Calculated properties

- bare ruthenium(0001), tris(acetylacetonato)iridium adsorbed on a full inhibitor layer of (dimethylamino)trimethylsilane (bound by SiMe3(NMe2) → SiC5H14N* + ½ H2; 1.9 per nm²), less one molecule per cell,, 1.57 nm² cell: rev-vdW-DF2//r2SCAN+rVV10 (remark: not checked against measurements) adsorption energy for molecular (undissociated) adsorption, negative if favourable -0.81 eV
- bare tungsten(110), Mo(CO)6 adsorbed on a full inhibitor layer of benzenethiol (bound by PhSH → C6H5S* + ½ H2; 2.0 per nm²), less one molecule per cell,, 1.48 nm² cell: optB88-vdW//r2SCAN+rVV10 (remark: not checked against measurements; the adsorbed molecule has taken so much charge that it has all but reacted) adsorption energy for molecular (undissociated) adsorption, negative if favourable -4.57 eV